Computed values

Hf₃Zr₃Ga₂O₂ (#8) / DFT (r2SCAN) / mean Zr–neighbor distance (2 nearest neighbors) 2.280 Å / mean Hf–neighbor distance (2 nearest neighbors) 2.305 Å
Zr₂TiGaC (#63) / DFT (r2SCAN) / mean Zr–neighbor distance (2 nearest neighbors) 2.273 Å